Calculated properties

Formula  Case  measured  Functional  Remark  Result
Cmcm NiB(010) on Fm-3m K2Pt(110)  -  -  r²SCAN+rVV10 with HSE06 band edges  this method failed a lab check: a barrier's change between two metals on one substrate  n-type Schottky barrier height 0.50 eV; p-type Schottky barrier height 1.32 eV
V(110) on NiGe(210) (MnP structure)  -  -  r²SCAN+rVV10  this method failed its lab check  W_sep 4.04 J/m2; metal–substrate work of adhesion W_a (not exceeding 2σ_metal) 4.04 J/m2; contact angle (CA) 68 deg
Ni2Si on top of 3C-SiC(110)  -  Ni2Si on SiC (4H): Schottky barrier for electrons 1.6 eV (film, (0001) face, n-type, silicide formed from Ni at 700 C, I-V), Schottky barrier for holes 0.75 eV (Al-implanted p-type, 1e20 cm-3, annealed ohmic contact, thermionic field emission analysis, contact resistivity vs temperature)  r²SCAN with HSE06 band edges  this method failed its lab check  n-type Schottky barrier height 0.69 eV; p-type Schottky barrier height 1.54 eV
TiZn2 on top of GaP(100)  -  -  r²SCAN  -  interfacial energy σ 0.14 J/m2
junction between SrZrO3 and Ba0.5Ca0.5Hf0.25Sn0.75O3 grown on Ba0.5Ca0.5Hf0.25Sn0.75O3(001)  -  -  a dielectric-dependent hybrid with spin–orbit coupling  -  valence-band edge of SrZrO3 above that of Ba0.5Ca0.5Hf0.25Sn0.75O3 0.209 eV; calculated band gap of SrZrO3 5.901 eV; calculated band gap of Ba0.5Ca0.5Hf0.25Sn0.75O3 5.078 eV
tetragonal CuAlSe2(101)/tetragonal ZnSiAs2(101) interface, coincidence cell 2  -  -  r²SCAN+rVV10  -  W_sep 0.79 J/m2; shortest interatomic distance across the interface 2.40 angstrom; interface dipole energy -0.18 eV
amorphous P0.7Hf0.3O2.35 on GaN  -  -  r²SCAN with hybrid band edges  a learned potential made the glass  valence band discontinuity (barrier for holes) 1.81 eV
cubic CdTe(110) on tetragonal SnO(001)  -  -  r²SCAN+rVV10 with HSE06 band edges  -  valence-band edge of CdTe above that of SnO -1.04 eV; conduction-band edge of CdTe above that of SnO 0.01 eV
chalcopyrite-type ZnSnSb2(100) on chalcopyrite AgInTe2(001), coincidence cell 2  -  -  HSE06  not checked against measurements  valence-band edge of ZnSnSb2 above that of AgInTe2 0.22 eV; conduction-band edge of ZnSnSb2 above that of AgInTe2 -0.22 eV
GaN–amorphous Ti0.4Ge0.6O2 interface  -  -  r²SCAN with hybrid band edges  a learned potential made the glass  valence band discontinuity (barrier for holes) 1.948 eV
P-1 HfZrO4(001) [baddeleyite (001)] on Fd-3m C(100)  -  -  r²SCAN+rVV10  -  W_sep 2.71 J/m2; shortest interatomic distance across the interface 1.43 angstrom; interface dipole potential -1.52 eV
V3Pt on top of F-terminated diamond(110)  -  -  r²SCAN with HSE06 band edges  this method failed its lab check  n-type Schottky barrier height 0.53 eV; p-type Schottky barrier height 4.77 eV
crystalline Cu on amorphous HfSiO4  -  -  r²SCAN  a learned potential made the glass  separated-electrode WF 4.993 eV; work of separation W_sep without relaxation 0.363 J/m2
orthorhombic PtO2(100) on cubic CsPbCl3(110)  -  -  r²SCAN+rVV10 with HSE06 band edges  -  valence-band edge of PtO2 above that of CsPbCl3 -1.21 eV
CdS0.8125Te0.1875/Al0.125Ga0.875As0.1875Sb0.8125 on In0.75Ga0.25As(110)  -  -  HSE06 with spin–orbit coupling  this method failed a lab check: barrier for electrons  conduction-band edge of Al0.125Ga0.875As0.1875Sb0.8125 above that of CdS0.8125Te0.1875 0.661 eV
Mo0.75W0.25Te2 on MoTeSe  -  -  r²SCAN+rVV10 with HSE06 band edges  -  conduction-band edge of Mo0.75W0.25Te2 above that of MoTeSe 0.429 eV
interfacial Te occupying As or P lattice sites in the In0.5Ga0.5As/InP(001) heterostructure  1.43×10¹⁴ cm⁻²  -  r²SCAN  -  interface segregation energy with respect to a bulk-like site in InP -0.11 eV; interface segregation energy with respect to a bulk-like site in In0.5Ga0.5As 0.09 eV; impurity transfer energy from bulk InP to bulk In0.5Ga0.5As -0.20 eV
junction between Ge0.25Si0.75 and Sn0.03125Si0.96875 grown on Si(110)  -  -  HSE06 with spin–orbit coupling  -  conduction-band edge of Sn0.03125Si0.96875 above that of Ge0.25Si0.75 -0.089 eV; valence-band edge of Ge0.25Si0.75 above that of Sn0.03125Si0.96875 0.130 eV; calculated band gap of Ge0.25Si0.75 0.907 eV; calculated band gap of Sn0.03125Si0.96875 0.948 eV
Bi in place of Si at the interface of C54-TiSi2(010) on Si(001)  0.67×10¹⁴ per cm²  -  r²SCAN  the contact is strongly strained; the reference site may not be converged; an idealized interface; this method failed its lab check  E_seg (from bulk Si) -1.10 eV; ΔE_seg from C54-TiSi2 -1.13 eV
4H-SiC–amorphous Tm0.9Ba0.1O1.45 interface  -  -  r²SCAN  a learned potential made the glass  ρ (insulator) 8.565 g/cm³; optical dielectric constant of the insulator 3.735
junction between Al0.0625In0.9375Sb and InSb0.75As0.25 grown on Al0.0625In0.9375Sb(001)  -  -  HSE06 with spin–orbit coupling  a layer has next to no gap  conduction-band edge of InSb0.75As0.25 above that of Al0.0625In0.9375Sb -0.365 eV; valence-band edge of Al0.0625In0.9375Sb above that of InSb0.75As0.25 0.012 eV; calculated band gap of Al0.0625In0.9375Sb 0.193 eV; calculated band gap of InSb0.75As0.25 -0.159 eV
amorphous Ga0.9Sc0.1O0.91N0.39 on 4H-SiC  -  -  r²SCAN with hybrid band edges  a learned potential made the glass; this method failed a lab check: barrier for electrons  conduction band discontinuity (barrier for electrons) -1.095 eV
TiAl2 on top of CdTe(001)  -  -  r²SCAN with HSE06 band edges  this method failed its lab check  n-type Schottky barrier height 0.37 eV; p-type Schottky barrier height 0.87 eV
tetragonal Sn(101) on top of tetragonal InPS4(100)  -  -  r²SCAN+rVV10 with HSE06 band edges  this method failed a lab check: a barrier's change between two metals on one substrate  n-type Schottky barrier height 1.73 eV; p-type Schottky barrier height 1.73 eV